Simulation summary

At the r²SCAN+rVV10//rev-vdW-DF2 level, CH3C(CH)CH2 adsorbed on Cu(111) (remark: the same calculation in rev-vdW-DF2 missed its lab check) shows a formation energy relative to CH4(g) and H2(g) of 4.30 eV.

At the rev-vdW-DF2 level, SiH3SiH2 adsorbed on Br-precovered Mo(110) with 6.2 Br atoms per nm² (supercell area of 1.12 nm²) (remark: this method missed its lab check on clean surfaces; an adsorbed state may be short-lived) shows a formation energy relative to SiH4(g) and H2(g) of -1.28 eV and a ΔΔE_ads vs. clean surface (positive = weaker binding) of 0.96 eV.

At the optB88-vdW//rev-vdW-DF2 level, CHNH2 adsorbed on the Si-terminated C54 TiSi2(111) surface (remark: the same calculation in rev-vdW-DF2 missed its lab check) shows an E_f [CH4(g)/NH3(g)/H2(g) reference] of 1.21 eV.

According to optB88-vdW//rev-vdW-DF2, Rh(PF3)2 on Rh(111) (remark: the same calculation in rev-vdW-DF2 missed its lab check) has an E_f (vs. Rh(s), HF(g), PH3(g), H2(g)) of -5.13 eV.

At the RPBE//rev-vdW-DF2 level, CCN adsorbed on Ru(0001) (remark: the same calculation in rev-vdW-DF2 missed its lab check) shows an E_f [CH4(g)/NH3(g)/H2(g) reference] of 4.09 eV.

At the RPBE//rev-vdW-DF2 level, Co/Si-terminated CoSi(100) with adsorbed SiF3 (remark: the same calculation in rev-vdW-DF2 missed its lab check) shows an E_f [HF(g)/SiH4(g)/H2(g) reference] of -4.05 eV.

At the DFT-r2SCAN level, O-site F in amorphous In-Ga mixed oxide ([In]:[Ga] = 1:1) (at an O site with original Ga–O bonds of 1.98 and 2.04 Å and In–O bonds of 2.16 and 2.54 Å, E_F at the CBM, referenced to ½F2 and ½O2) (remark: a learned potential made the glass; not checked against measurements; one site in one model; in a larger cell the conduction band may take its electrons) shows a formation energy in charge state -1 of 0.97 eV.

According to RPBE//rev-vdW-DF2, Sc(acac)2 adsorbed on Al/Sc-terminated Al3Sc(111) (acac: acetylacetonate) (remark: the same calculation in rev-vdW-DF2 missed its lab check) has an E_f (vs. Sc(s), CH4(g), H2O(g), H2(g)) of 8.87 eV.

At the RPBE//rev-vdW-DF2 level, Co/Si-terminated CoSi2(110) with adsorbed SiClF (remark: the same calculation in rev-vdW-DF2 missed its lab check) shows a formation energy w.r.t. HF(g) + SiH4(g) + HCl(g) + H2(g) of -2.01 eV.

According to DFT-r2SCAN, nitrogen incorporated in place of oxygen in an amorphous InGaZnO4 network quenched at 270 kelvin per picosecond (original O coordination: 1 Ga at 1.84 Å, 2 Zn at 2.05 and 2.18 Å, 1 In at 2.14 Å, electron chemical potential at the CBM, referred to half a molecule each of N2 and O2) (remark: a learned potential made the glass; not checked against measurements, and a related check on crystals missed; one site in one model; the holes would rather be in the valence band) has a formation energy in charge state +1 of 6.15 eV.

According to rev-vdW-DF2, SiH3SiH2(ads) on hex. MoSi2(10-11) (Si-term.) (remark: this method missed its lab check; a bond is so stretched that an adsorbate may be little more than its pieces; some starts fell apart, so it may be short-lived) has a formation energy relative to SiH4(g) and H2(g) of -0.99 eV.

At the r²SCAN+rVV10//rev-vdW-DF2 level, BHF on W(110) (remark: the same calculation in rev-vdW-DF2 missed its lab check) shows an E_f [BH3(g)/HF(g)/H2(g) reference] of -3.55 eV.